| compound | theory | remark | density [g/cm³] | Young's modulus [GPa] | mean cation coordination number | average bond length [Å] | formation energy [eV/atom] |
|---|---|---|---|---|---|---|---|
| amorphous Al77Si23 oxide | r²SCAN+rVV10 | a learned potential made the glass | 2.957 | 135 | 4.51 | 1.779 | -3.14 |